{"compound": "the aqueous cleavage of the Si-O bond of Si(OSiH3)F2-OSiH3 (a cluster model of SiO2) by H3PO4 with H3O⁺", "system": "3 further explicit waters, etchant at 1 mol/L, its parts already together, associative path", "method": "ωB97M-V/SMD//B3LYP-D4", "remark": "this method missed its lab check", "E_elec(TS3, Si–O cleavage) − ΣE_elec(isolated reactants) [kJ mol⁻¹]": -5.0, "electronic energy change from the isolated reactants to the product complex [kJ mol⁻¹]": -18.5}
{"compound": "Cl-terminated Si(100)-(2×1) (one Cl per dimer atom)", "system": "etch step (*Si)2(*SiCl)Si• + HCl(g) → (*Si)2(*SiCl)SiCl + H(g) (the dangling bond taking Cl from HCl), 1.18 nm² cell", "method": "r2SCAN+rVV10", "Δμ⊥ per cell (outward positive, post-step minus pre-step surface, any gas product gone) [e Å]": -0.05}
{"compound": "m-ZrO2", "system": "Mg_Zr center, charge -1, spin 1/2, about C1 symmetry, nucleus: Zr with 7 O at 2.03 to 2.25 Å, 2.2 Å from the atom with the most spin", "method": "hybrid DFT (HSE06)", "remark": "this charge is never the stable one", "quadrupole interaction constant eQV_zz/h for zirconium-91 [MHz]": 16.4, "electric field gradient asymmetry parameter": 0.66, "net spin within the atom's Voronoi cell [electrons]": -0.012, "integrated s spin density inside the atomic PAW sphere [electrons]": -0.002, "atomic p spin population ρp (PAW sphere) [electrons]": -0.001, "atomic d spin population ρd (PAW sphere) [electrons]": -0.010}
{"compound": "amorphous form of InGaZnO4", "system": "Ga atom (bonded to 4 O; 3.36 Å from the defect) at interstitial H (charge -1; as H on metal; nearest metals Zn at 1.7 Å, In at 1.9 Å, Zn at 2.6 Å, Zn at 3.4 Å and Ga at 3.4 Å)", "method": "DFT (r2SCAN)", "remark": "not checked against measurements; a learned potential made the glass; usually not the lowest form at this charge; without the cell's charged background, about 0.2 eV higher per unit of positive charge; with the core hole its sign may differ", "initial-state gallium 1s core-electron binding energy minus its mean value in the film without defects [eV]": 0.20, "Ga 1s binding energy shift in the initial-state approximation, relative to the same atom without the defect [eV]": 0.16}
{"compound": "reactant complex of the gas-phase abstraction WH2Cp2 + Cl → WHCp2 + HCl", "system": "doublet", "method": "PBE0-D3(BJ)//ωB97X-D3(BJ)", "remark": "not checked against measurements; strong spin-orbit coupling is left out", "ΔH(298 K) relative to separated reactants [kJ mol⁻¹]": -160.8}
{"compound": "PtGe2", "space_group": "Pnnm", "system": "r2SCAN structure, axes c < a < b", "method": "hybrid DFT (HSE06)", "G/A (ballistic) across (001) [×10¹⁵ S/m²]": 0.414, "G/A (ballistic) across (100) [×10¹⁵ S/m²]": 0.360, "G/A (ballistic) across (010) [×10¹⁵ S/m²]": 0.495, "G/A (ballistic) across (110) [×10¹⁵ S/m²]": 0.450, "G/A (ballistic) across (101) [×10¹⁵ S/m²]": 0.409, "G/A (ballistic) across (011) [×10¹⁵ S/m²]": 0.431}
{"compound": "[TiO(H2O)5]²⁺ + H3PO4 ⇌ [TiO(H3PO4)(H2O)4]²⁺ + H2O in water", "system": "ligand, in any protonation state: phosphate", "method": "r2SCAN-D4/SMD//B3LYP-D4 with no outer waters", "remark": "not checked against measurements, and ωB97M-V/SMD's mean absolute error on binding constants is 8.1 log units", "common logarithm of the reaction equilibrium constant at 25 °C": 0.4}
{"compound": "uncovered (0001) face of ruthenium", "system": "C atom (in C8H10O2Ru; bonded to 3 H and C; one of 2 alike) of the adsorbed product of the step Ru(dmbd)(CO)3 → Ru(dmbd)(CO)2* + CO* (dmbd = 2,3-dimethylbutadiene), coverage 0.99 per nm²", "method": "r2SCAN+rVV10", "remark": "the product may have lower forms", "C–H bond length [angstrom]": 1.09, "length of the C–C bond [angstrom]": 1.50, "vertical position with respect to the top non-H surface atom prior to adsorption [angstrom]": 4.8}
{"compound": "Ir", "space_group": "Fm-3m", "system": "hop of a host Ir atom into an adjacent Ir vacancy, 2.72 Å jump with fractional vector 0, 0.5, 0.5", "method": "LAK + a wind-force scattering model", "remark": "the same calculation in r2SCAN missed its lab check; the calculated sign isn't robust; its sign is often wrong in transition metals", "wind effective charge–resistivity product K for current along the hop direction (negative if the atom is pushed with the electrons) [micro-ohm cm]": 20}
{"compound": "the gas-phase dissociative ionization e⁻ + EtCOMe → CH3CHC(O)CH3⁺ (rearranged) + H + 2 e⁻", "system": "parent molecule: 2-butanone", "method": "r2SCAN-D4//ωB97X-D3(BJ)", "thermochemical onset at 0 K [eV]": 10.66}
{"compound": "HI on unpassivated CoSi2(111), Si-Co-Si trilayer-terminated", "system": "coverage 0.91 per nm², intact", "method": "RPBE", "remark": "at best metastable, as a reacted form is lower in r2SCAN+rVV10", "shortest I(adsorbate)-Co(surface) bond length [angstrom]": 2.69}
{"compound": "Ti(N(CH3)2)(NH3)Cp adsorbed on N/Ti-terminated TiN(100)", "method": "rev-vdW-DF2", "q_Bader(ads) [e]": 0.19, "work function change upon adsorption at one adsorbate per 1.34 nm² [eV]": -0.50, "highest unscaled harmonic adsorbate frequency ω_max [cm^-1]": 3421}
{"compound": "bixbyite In2O3", "space_group": "Ia-3", "system": "interstitial O next to interstitial O, charge -2", "method": "DFT (r2SCAN)", "remark": "such values missed their lab check, which had only other elements", "In 3d XPS binding energy shift from the pristine host (initial-state approximation, one atom 1.4 Å away from the defect center) [eV]": -0.66, "In 3d XPS binding energy shift from the pristine host (initial-state approximation, one atom 2.3 Å away from the defect center) [eV]": -0.75, "In 3d XPS binding energy shift from the pristine host (initial-state approximation, one atom 2.9 Å away from the defect center) [eV]": -0.88, "In 3d XPS binding energy shift from the pristine host (initial-state approximation, one atom 3.5 Å away from the defect center) [eV]": -0.95, "In 3d XPS binding energy shift from the pristine host (initial-state approximation, one atom 4.0 Å away from the defect center) [eV]": -0.48, "In 3d XPS binding energy shift from the pristine host (initial-state approximation, one atom 4.2 Å away from the defect center) [eV]": -0.92}
{"compound": "β-Si3N4", "system": "C_Si–Al_Si complex, charge 0, spin 1/2, about C1 symmetry, nucleus: Si with 4 N at 1.72 to 1.74 Å, 1.72 Å from the atom with the most spin, the higher in isotropic coupling's size of 2 such", "method": "DD-PBE0 on HSE06 geometries", "net spin within the atom's Voronoi cell [electrons]": 0.008}
{"compound": "clean RuSi(110) surface (CsCl-type structure)", "system": "primitive surface cell", "method": "r2SCAN + Boltzmann transport", "remark": "this method missed its lab check on pure metals", "1 - p (0 for a specular surface)": 0.272, "resistivity increase due to surface scattering times film thickness, per surface, for thick films, averaged over the direction of current flow [μΩ cm nm]": 8.92, "Δρ·d per surface, thick-film limit, I ∥ [001] [μΩ cm nm]": 4.24, "Δρ·d per surface, thick-film limit, I ∥ [1-10] [μΩ cm nm]": 13.60, "diffuse fraction (1 − p) for the unrelaxed atomic positions, 0 for mirror-like reflection": 0.352, "thickness-normalized surface resistivity contribution, Δρ·t per surface, thick film, hypothetical perfectly diffuse surface [μΩ cm nm]": 32.80}
{"compound": "HfO2:Be (Pca2₁, 6.25% cation-site substitution, 3.12% of O sites vacant for charge balance)", "system": "stress-free, one quasi-random Hf30Be2O62 cell, uniform polarization reversal with the polar and spacer layers swapping roles", "method": "DFT (PBEsol)", "remark": "not checked against measurements; another path to the same state is lower", "polarization reversal barrier [meV per formula unit]": 72.4}
{"compound": "polar orthorhombic (Pca21) ZrO2 with Ca on 3.12% of the cation sites and compensating vacancies on 1.56% of the O sites", "system": "(001) film at -3% biaxial strain, one quasi-random Zr31CaO63 cell", "method": "DFT (PBEsol)", "remark": "not checked against measurements", "mean static dielectric constant at fixed strain": 24.4, "out-of-plane static relative permittivity of the film, strain-clamped": 28.2, "mean high-frequency relative permittivity": 5.46, "long-axis (a) static dielectric constant, strain-clamped": 20.5, "clamped static relative permittivity along b": 24.6, "clamped static relative permittivity along the polar axis c": 28.2}
{"compound": "Mo3Si", "space_group": "Pm-3n", "system": "isolated 0.67 nm thick (100) slab, 5 atomic layers, both faces Mo/Si-terminated", "method": "RPBE on rescaled r2SCAN geometries", "remark": "this method missed its lab check on elements' work functions", "work function Φ [eV]": 4.44}
{"compound": "SiH3SiH adsorbed on Si-terminated tetragonal MoSi2(112)", "method": "rev-vdW-DF2", "remark": "this method missed its lab check", "formation energy w.r.t. SiH4(g) + H2(g) [eV]": -0.78}
{"compound": "SiMeCl3 adsorbed on hydroxylated α-Al2O3(0001), with 15.3 bridging OH per nm²", "system": "coverage 0.73 per nm², intact", "method": "r2SCAN+rVV10", "E_def(surface) [eV]": 0.03, "deformation energy of the adsorbate [eV]": 0.01, "interaction energy between the distorted adsorbate and distorted surface [eV]": -0.57, "nonlocal dispersion contribution to the adsorption energy [eV]": -0.30}
{"compound": "Al-terminated RuAl(100) surface with one Al atom at 5.8 Å depth replaced by In", "method": "r2SCAN+rVV10 on rescaled rev-vdW-DF2 geometries", "remark": "the same calculation in rev-vdW-DF2 missed its lab check on pure metals", "formation energy of substitutional In at the Al site relative to InH3(g) − 3/2 H2(g) and Al(s) [eV]": 0.05}
{"compound": "gaseous CoF(OH)", "system": "name: fluoro(hydroxo)cobalt", "method": "ωB97M-V without VV10//ωB97X-D3(BJ)", "remark": "not checked against measurements", "mean static electronic polarizability ⟨α⟩ [Å^3]": 4.56}
{"compound": "monoclinic Ga2O3", "system": "H_i–N_O complex, charge 0, at a 3-fold site of O, Cs symmetry, local vibrational mode: the highest of 3, mainly a stretch of N-H", "method": "HSE06 at r2SCAN's lattice", "ν_harm [cm^-1]": 3257}
{"compound": "Σ = 17 [1-10] symmetrical tilt boundary on the (334) plane of b.c.c. Fe", "method": "DFT (r2SCAN)", "remark": "this method missed its lab check; r2SCAN probably overstates its magnetism", "GBE (grain boundary energy) [J/m2]": 1.325, "grain-boundary free volume per unit area [angstrom]": 0.22}
{"compound": "ZB InAs", "system": "Sb_As center, neutral", "method": "DFT (r2SCAN)", "remark": "the host's gap nearly or wholly closes in this functional", "isotropic on-site force constant of Sb [eV/Å²]": 9.4}
{"compound": "rs-AlN with 50 cation% Cr", "system": "stress-free, one quasi-random Al24Cr24N48 cell", "method": "r2SCAN+rVV10", "remark": "this method missed its lab check; an electronic state is unsure; a structure has almost no gap, so the k-mesh may be too coarse; sensitive to the k-mesh or electronic state", "total energy relative to the wurtzite structure [meV per formula unit]": -250.0}
{"compound": "Al(N(CH3)3) adsorbed on Al-terminated Al3Ti(110)", "method": "optB88-vdW//rev-vdW-DF2", "remark": "the same calculation in rev-vdW-DF2 missed its lab check", "E_form using solid Al and CH4, NH3 and H2 gases as references [eV]": 1.70}
{"compound": "a-In-Zn-O (cation ratio In:Zn = 1:3)", "system": "Zn atom (bonded to 4 O; 3.94 Å from the defect) at an O vacancy (charge 0; the missing O was bonded to 3 In and 1 Zn; nearest metals In at 2.0 Å, In at 2.0 Å, In at 2.7 Å, Zn at 2.7 Å and Zn at 2.9 Å)", "method": "DFT (r2SCAN)", "remark": "not checked against measurements; a learned potential made the glass; it may ionize in a larger cell; with the core hole its sign may differ", "initial-state zinc 1s core-electron binding energy minus its mean value in the film without defects [eV]": 0.07, "Zn 1s binding energy shift in the initial-state approximation, relative to the same atom without the defect [eV]": -0.03}
{"compound": "the reaction AlHCl2* → AlCl2* + H* on Al-terminated Al3Ta(110)", "method": "harmonic transition-state theory on r2SCAN+rVV10//rev-vdW-DF2", "remark": "the same calculation in rev-vdW-DF2 missed its lab check on barriers", "log10 of the forward rate coefficient in s⁻¹ at 200 °C": 5.8, "log10 of the forward rate coefficient in s⁻¹ at 300 °C": 7.2, "log10 of the forward rate coefficient in s⁻¹ at 400 °C": 8.3, "log10 γ at 300 °C, γ = reaction probability per gas-surface collision": 0.0}
{"compound": "CCHCH(O)CH2CC adsorbed on the W(110) surface", "method": "r2SCAN+rVV10//rev-vdW-DF2", "remark": "the same calculation in rev-vdW-DF2 missed its lab check", "formation energy (gas-phase references: CH4, H2O, H2) [eV]": 3.60}
{"compound": "amorphous In-Ga-Zn-O (In:Ga:Zn = 10:1:1)", "system": "In atom (neighbours O at 2.04, 2.06, 2.07 and 2.08 Å; nearest metal Ga at 2.93 Å; 2.25 Å from the defect) at an O vacancy (charge +1; the missing O was bonded to 3 In; nearest metals In at 2.0 Å, In at 2.2 Å, In at 2.3 Å, In at 3.1 Å and In at 3.6 Å)", "method": "LAK on r2SCAN geometries", "remark": "not checked against measurements; a learned potential made the glass; it may ionize in a larger cell; the isotropic part lacks core polarization; this form is never the stable one in HSE06", "a_iso(¹¹⁵In) [MHz]": 291, "principal hyperfine parameter Aii of ¹¹⁵In (smallest in magnitude) [MHz]": 270, "¹¹⁵In hyperfine coupling tensor principal component (intermediate in magnitude) [MHz]": 274, "¹¹⁵In hyperfine interaction along the principal axis of strongest coupling [MHz]": 331}
{"compound": "Gd,Ta-codoped polar orthorhombic Hf0.5Zr0.5O2 (Pca2₁) with 6.25% Gd and 6.25% Ta on the cation sites", "system": "stress-free, one quasi-random Hf14Zr14Gd2Ta2O64 cell", "method": "DFT (LDA)", "remark": "not checked against measurements", "VRH bulk modulus [GPa]": 227, "isotropic aggregate shear modulus, (GV + GR)/2 [GPa]": 111}